| compound | system | method | remark | result |
|---|---|---|---|---|
| an O vacancy with added Cl near the interface of amorphous SiO2 on amorphous InGaZnO4 (model 2) | 5.7 Å into the amorphous SiO2 from interface 1 | r²SCAN | one site in one model; not checked against measurements | ΔE_pass relative to Cl₂ molecules, EF at mid-gap of a-InGaZnO₄ (negative = exothermic) -1.83 eV; reaction energy for passivating the defect with HCl and liberating 1/2 H₂, Fermi level at the middle of the amorphous InGaZnO₄ band gap (exothermic negative) -0.87 eV |
| O vacancy decorated with 2 Cl atoms near the amorphous Al₂O₃/amorphous InGaZnO₄ interface | 0.2 Å into the amorphous InGaZnO4 from interface 1 | r²SCAN | one site in one model; a lower structure may be missing; not checked against measurements | ΔE_pass relative to Cl₂ molecules, EF at mid-gap of a-InGaZnO₄ (negative = exothermic) -0.24 eV; passivation energy from 2 HCl with H₂ as by-product, negative when exothermic, Fermi level mid-gap in amorphous InGaZnO₄ 1.70 eV |